Calculated properties

crystal & space group & system & theory & remark & result \\
\hline
diamond (C) & - & calcium on a lattice site (Ca_C), defects of charge -2 at 1 × 10²⁰ cm⁻³, no scattering by free electrons or holes & PBEsol (partly with r2SCAN force constants) + T-matrix and Boltzmann transport & the same calculation in r2SCAN missed its lab check on dopants that give free carriers; from a small supercell, whose images affect the defect strongly & κph at T = 200 K 579 W/m-K; κph at T = 400 K 432 W/m-K; κph at T = 600 K 384 W/m-K \\
a-InGaZnO (In:Ga:Zn = 2:1:1) & - & O atom (bonded to 3 In and 1 Ga; 3.44 Å from the defect) at an O vacancy (charge 0; the missing O was bonded to 2 In and 2 Zn; nearest metals Zn at 1.6 Å, In at 1.9 Å, In at 2.2 Å, Zn at 2.4 Å and In at 3.5 Å) & DFT-r2SCAN & not checked against measurements; a learned potential made the glass; with the core hole its sign may differ & initial-state oxygen 1s core-electron binding energy minus its mean value in the film without defects 0.58 eV; O 1s binding energy shift in the initial-state approximation, relative to the same atom without the defect 0.16 eV \\
CaPdAl & Pbcm & r2SCAN cell and atomic positions, with b > a > c & LAK & - & mean Fermi velocity vF 6.22 ×10⁵ m/s \\
pristine surface of amorphous InGaZnO₄ & - & surface O atom (bonded to Ga and In, and to Cl of the adsorbate; 0.1 Å above the adsorbate-free surface's top heavy atom) beside reacted ClF3 (split into ClF2 (on In and O) and F (on Zn)), 0.86 nm⁻² coverage & r2SCAN ΔSCF on r2SCAN+rVV10 geometries & its lab check passed, but had no case like this; one small patch, and a learned potential made the glass; other products may be lower; less sure, as electrons probably drifted into a level that the hole pulls down & O 1s XPS binding energy referred to the vacuum level of the surface before adsorption and calibrated to a single measured peak 539.84 eV; O 1s core-level shift with respect to the substrate line 3.80 eV; final-state contribution to the O 1s core-level shift relative to the substrate peak 0.58 eV \\